HSE run on Ag4IClBr2 (I-4) finished: theoretical band gap = 2.50 eV
rVV10 run on Sn2TiS2Se4 (P-3m1), (0001)-plane biaxial strain: +3% (remark: doubtful: the gap is so narrow that the bands may be crossed or inverted) finished: theoretical band gap = 0.04 eV